crystal & space group & theory & remark & ω_max(Γ) [cm⁻¹] \\
\hline
orthorhombic BaRh2In5 & Immm & PET-OMAD-S (machine-learned potential) & without LO-TO splitting & 237 \\
tetragonal Fe5Ir & P4/mmm & PET-OMat-S (machine-learned potential) & without LO-TO splitting & 294 \\
tetragonal YTi2Rh2 & I4/mmm & PET-OMAD-S (machine-learned potential) & without LO-TO splitting & 290 \\
PtNiAl2 & Fm-3m & MACE-MPA-0 (machine-learned potential) & without LO-TO splitting & 305 \\
trigonal ordered Mg0.25Zn0.75Se0.75Te0.25 & P3m1 & PET-OMAD-S (machine-learned potential) & without LO-TO splitting & 300 \\
tetragonal SrRuP & P4/nmm & DFT-PBEsol & without LO-TO splitting & 370 \\
monoclinic Cs2AuCuSe2 & C2/m & PET-OMAD-S (machine-learned potential) & without LO-TO splitting & 308 \\
hexagonal Ti4Ir3 & P63/m & DFT-PBEsol & without LO-TO splitting & 308 \\